{"compound": "Ru6ZnSi5", "space_group": "Immm", "method": "DFT-r2SCAN", "Ru 4d projected DOS at the Fermi level (states/eV per Ru atom)": 0.27, "Zn 3d projected DOS at the Fermi level (states/eV per Zn atom)": 0.020, "Si 3p projected DOS at the Fermi level (states/eV per Si atom)": 0.089}
{"compound": "LaY4S6 (lanthanum yttrium sulfide)", "space_group": "No. 63", "method": "DFT-r2SCAN", "La 5d projected DOS at the Fermi level (states/eV per La atom)": 0.23, "La 4f projected DOS at the Fermi level (states/eV per La atom)": 0.12, "Y 4d projected DOS at the Fermi level (states/eV per Y atom)": 0.63, "S 3p projected DOS at the Fermi level (states/eV per S atom)": 0.053}
{"compound": "Ti5In2C3 (titanium indium carbide)", "space_group": "No. 166", "method": "DFT-r2SCAN", "Ti 3d projected DOS at the Fermi level (states/eV per Ti atom)": 0.47, "In 5s projected DOS at the Fermi level (states/eV per In atom)": 0.033, "In 5p projected DOS at the Fermi level (states/eV per In atom)": 0.13, "C 2p projected DOS at the Fermi level (states/eV per C atom)": 0.029}
{"compound": "Pd2ZnAl3 intermetallic", "space_group": "No. 123", "method": "DFT-r2SCAN", "Pd 4d projected DOS at the Fermi level (states/eV per Pd atom)": 0.11, "Zn 3d projected DOS at the Fermi level (states/eV per Zn atom)": 0.006, "Al 3p projected DOS at the Fermi level (states/eV per Al atom)": 0.17}